InHgBi2As2 (space group Pm), on the lattice of CdHgBi2As2 by PET-OMat-S (machine-learned potential) => minimum optical phonon frequency ω_min at the Γ point (imaginary modes negative) 30.55 1/cm
Zr2WN (space group P6_3/mmc, no. 194) by DFT-PBEsol => minimum optical phonon frequency ω_min at the Γ point (imaginary modes negative) -41.79 1/cm